Computed values

Q: What does r²SCAN + T-matrix and Boltzmann transport give for silver on the aluminum site in wurtzite aluminum nitride (-2 charge state, 1 × 10²⁰ defects per cm³, excluding phonon scattering by free carriers) (remark: this method missed its lab check on dopants that give free carriers; the defect's scattering is probably a little low)?
A: The mean phonon-defect scattering rate τ⁻¹ at a frequency of 2 THz is 11 ns⁻¹, the mean phonon-defect scattering rate τ⁻¹ at a frequency of 3 THz is 290 ns⁻¹, the mean phonon-defect scattering rate τ⁻¹ at a frequency of 4 THz is 42 ns⁻¹, the mean phonon-defect scattering rate τ⁻¹ at a frequency of 6 THz is 73 ns⁻¹, the mean phonon-defect scattering rate τ⁻¹ at a frequency of 8 THz is 140 ns⁻¹ and the mean phonon-defect scattering rate τ⁻¹ at a frequency of 12 THz is 150 ns⁻¹.

Task: estimate the r²SCAN + T-matrix and Boltzmann transport result for yttrium on the boron site in BN (boron nitride) (space group F-43m, #216) (charge state 0, 1×10²⁰ defects per cm³) (remark: this method missed its lab check).
Answer: mean phonon-defect scattering rate τ⁻¹ at a frequency of 3 THz 8.5 ns⁻¹, mean phonon-defect scattering rate τ⁻¹ at a frequency of 4 THz 280 ns⁻¹, mean phonon-defect scattering rate τ⁻¹ at a frequency of 6 THz 120 ns⁻¹, mean phonon-defect scattering rate τ⁻¹ at a frequency of 8 THz 71 ns⁻¹, mean phonon-defect scattering rate τ⁻¹ at a frequency of 12 THz 110 ns⁻¹ and mean phonon-defect scattering rate τ⁻¹ at a frequency of 16 THz 130 ns⁻¹